formula & space group & case & theory & remark & result \\
\hline
Ir & Fm-3m & N trapped at a vacancy, N next to 3 Ir & DFT (r2SCAN) & - & smallest ħω of the three localized N modes in a rigid host lattice 60 meV; second-lowest of the three local vibrational mode energies of N (host atoms fixed) 60 meV; highest vibrational mode energy ħω of N (host atoms fixed) 69 meV \\
BN & F-43m & O on N's site next to a vacancy of B, in its lowest form at each charge & DD-r2SCAN & not checked against measurements & trace of the relaxation volume tensor for q = -2, EF at the VBM 2.0 Å3; charge-state -2 relaxation volume, Fermi level pinned to the conduction band edge 0.8 Å3; linear strain dependence of the formation energy under in-plane biaxial tension on (001), defect charge -2, Fermi level pinned at the valence band edge -81 meV/%; rate of change of the formation energy with uniaxial-stress tensile strain along [110], q = -2, Fermi energy at the valence band edge, lowest value over orientations -47 meV/%; max. dE_f/dε over orientations (uniaxial stress ∥ [110], tensile ε > 0, q = -2, EF = E_VBM) -35 meV/% \\
second intermediate in the aqueous cleavage of the Si-Si bond of Si(SiH3)(CH3)(OH)-SiH3 (a cluster model of silicon with carbon) by OH⁻ & - & 3 further explicit waters, etchant at 1 mol/L, associative path; at this point: with the bond broken and a new group on the center & B3LYP-D4/C-PCM & - & Si-Si bond distance (bond to the leaving group) 4.091 Å \\
α-quartz SiO2 & P3221 & Se on O's site, charge -1, spin 1/2, about C1 symmetry, nucleus: O with 2 Si at 1.60 to 1.61 Å, 3.47 Å from the atom with the most spin & hybrid DFT (HSE06) & this charge is never the stable one & Fermi contact hyperfine coupling a_iso of ¹⁷O -11.2 MHz; b(¹⁷O) in A∥ = a + 2b -0.86 MHz; nuclear quadrupole coupling constant of ¹⁷O -5.39 MHz; EFG asymmetry parameter η 0.20; Voronoi atomic spin population ρ 0.022 electrons; s-projected spin magnetization within the atom's PAW sphere 0.001 electrons \\
gas-phase reaction GaH2(NiPr2) → GaH2(NHiPr) + propene & - & - & ωB97M-V//PBE0-D3(BJ) & not checked against measurements & molar enthalpy of reaction, Δ_rH_m, at 298 K 63.3 kJ mol⁻¹; Gibbs free energy of reaction at 298 K and 1 bar 6 kJ mol⁻¹; Gibbs free energy of reaction at 500 K and 1 bar -33 kJ mol⁻¹; Gibbs free energy of reaction at 700 K and 1 bar -72 kJ mol⁻¹ \\
ZnCl2 bulk phase & Pna21 & etch reaction ZnCl2(s) + TMEDA(g) → ZnCl2(TMEDA)(g) (TMEDA = tetramethylethylenediamine) & rev-vdW-DF2//r2SCAN+rVV10 & only r2SCAN+rVV10 has a lab check's verdict & energy of the overall reaction per atom removed -0.38 eV \\
oxygen vacancy (V_O) close to the interface between amorphous Al2O3 and amorphous SiO2 & - & a-Al2O3 side, 5.4 Å from interface 2, site with 2 Al nearest neighbors & hybrid DFT (HSE06) & one site in one model; a metastable level; this method missed its lab check; includes rebonding & unrelaxed trap level (+1 → 0, initial-state geometry) above the valence band top of amorphous Al2O3 5.37 eV; energy gained by relaxing the defect in charge state 0 from the geometry of charge state +1 1.84 eV; unrelaxed trap level (0 → +1, initial-state geometry) above the valence band top of amorphous Al2O3 1.47 eV; energy gained by relaxing the defect in charge state +1 from the geometry of charge state 0 2.06 eV; configuration coordinate displacement ΔQ for the +1/0 transition 6.1 amu^½ Å \\
CO adsorbed on bare Mo(110) & - & coverage 0.89 per nm², intact & r2SCAN+rVV10 & - & total Bader charge summed over the adsorbate atoms, net of nuclear charge -1.14 e; work function shift upon adsorption 0.08 eV \\